We ran HSE06 on Pb₄SnTe₅ (space group No. 166) and found that its calculated energy gap is 1.0 eV. As measured, Pb0.8Sn0.2Te (alloy, Fm-3m) has a band gap of 0.21 eV (300 K, p-type, electrolyte contact, near-surface region, capacitance-voltage extrapolation).
We ran HSE06 on K2NaInBr4 (space group P2/m) and found that its calculated minimum vertical band gap is 3.858 eV.
We ran LDA on B2 CoGa (space group Pm-3m) and found that its formation energy from the elements is -0.4 eV/atom. In experiments on it, the formation enthalpy is -0.37 eV/atom (B2).
When TiO₂-II is calculated with HSE06, the calculated minimum vertical band gap is 4.256 eV. Measurements on TiO2 (anatase, I41/amd) find a smallest direct gap of 3.5 eV.
When CoSi₂ (space group No. 140) (at 6 GPa) is calculated with PBEsol, the density of states within about 0.2 eV of the Fermi energy is 0.332 states/eV per atom.
We ran r²SCAN+SOC on Hf₂CrN (space group No. 194) (remark: not the ground state) and found that its net magnetization is 0.6 Bohr magnetons per atom.
We ran r2SCAN on Mn2FeCo (space group Pmm2) (at 4 GPa) and found that its density of states within about 0.2 eV of the Fermi energy is 1.052 states/eV per atom and its ⟨v_F⟩ is 2.937 10⁵ m/s.
When RbK₂TlBr₄ (space group No. 10) (+3.6% biaxial strain in the (001) plane, other dimensions held) is calculated with TASK, the calculated energy gap is 5.9 eV.
When Y₃As₂ (space group No. 166) is calculated with r²SCAN+D3(BJ)+SOC, the formation energy from the elements is -1.4 eV/atom.
We ran r2SCAN on CrAg3Se4 (space group P-43m) and found that its volume per atom is 30 Å^3/atom.
When B₄NAs₂Sb (space group No. 121) (at 0.5 GPa) is calculated with HSE06, the calculated minimum vertical band gap is 2.229 eV.
When Mg3MoO6 (space group R3) is calculated with r2SCAN, the total (electronic + ionic) dielectric constant is 17.